Computed values

With DFT (PBEsol), we obtain for GaIn5P6 (space group P3m1) a V/N of 24.5 A^3/atom. Calculations on Ga5In2P5Sb2 (space group R3m) with DFT (r2SCAN) yield a V/N of 24.2 A^3/atom. With PET-OMat-S (machine-learned potential), we obtain for AuPdV (space group Pmmm) ([001] axis strained uniaxially by +1%) a V/N of 15.3 A^3/atom. With MACE-MPA-0 (machine-learned potential), we obtain for AsMg2N3 (space group Cmc21) a V/N of 12.5 A^3/atom. Calculations on Bi2CN2O2 (space group P-3m1) (biaxially strained by -2.4% in the (10-10) plane) with PET-OMat-S (machine-learned potential) yield a V/N of 15.6 A^3/atom. With DFT (PBEsol), we obtain for Au3Pd (space group I4/mmm) a V/N of 16.3 A^3/atom. Calculations on Cd2Pb4Se5Te (space group P-3m1) with vdW-DF3-opt2 yield a V/N of 27.9 A^3/atom. With DFT (LDA), we obtain for NbPt6Ga (space group P4/mmm) a V/N of 14.8 A^3/atom.